[r2SCAN meta-GGA] Ta3Al2Si4 (space group C2): single-crystal elastic constant C11 = 370 GPa, single-crystal elastic constant C12 = 72.5 GPa, single-crystal elastic constant C13 = 68.7 GPa, single-crystal elastic constant C22 = 345 GPa, single-crystal elastic constant C23 = 77.5 GPa, single-crystal elastic constant C33 = 450 GPa
[r2SCAN meta-GGA] MnRh2Ir (space group P4/mmm): unscreened free-carrier plasma energy ħω_p = 5.17 eV, unscreened plasma energy (minimum over polarisation directions) = 4.73 eV, quasi-static Q_LSPR (−ε1/ε2) at 633 nm = 0.58, solar absorptivity of the opaque material = 25 %, daylight transmittance of a 10 nm film = 13 %, width of the energy range where the principal components of Re ε differ in sign = 0.00 eV
[r2SCAN meta-GGA] Mg4Ag3In2 (space group C2/m): plasma frequency = 6.64 eV, square root of the mean-square Fermi velocity = 10.5 ×10⁵ m/s, bulk resistivity × electron mean free path = 12.3 ×10⁻¹⁶ Ω m², smallest principal plasma frequency = 6.33 eV, plasma frequency along the direction where it is highest = 6.83 eV, resistivity scaling figure of merit ρλ for the best axis = 11.5 ×10⁻¹⁶ Ω m²
[r2SCAN meta-GGA] Rh3Sb (space group Pm-3m): real dielectric function ε1(633 nm) = 3.0, imaginary part of the dielectric constant at a wavelength of 633 nm = 55
[r²SCAN + SOC] Ca2(SO4)2·H2O (space group C2): spin-orbit-induced spin splitting in the valence band = 2 meV, spin splitting of the conduction band = 0.00 meV
[r2SCAN meta-GGA] Sc12RhIn3 (space group P4/mmm): average QTAIM charge of Sc = 0.91 e, average QTAIM charge of Rh = -3.16 e, average QTAIM charge of In = -2.38 e
[r2SCAN meta-GGA] La2ScZrPt2 (space group Ibam) (remark: metallic, and in good metals electrons carry most of the heat): bulk-to-shear modulus ratio = 3.93, longitudinal sound velocity vL = 3.60 km s⁻¹, sound velocity vT (shear mode) = 1.57 km s⁻¹, average sound velocity = 1.77 km s⁻¹, Debye temperature θD = 180 K, κ_min = 0.43 W/m-K
[r²SCAN+rVV10] MnGeSe3 (space group P21/m): m(Mn) = 3.64 μ_B, m(Ge) = -0.03 μ_B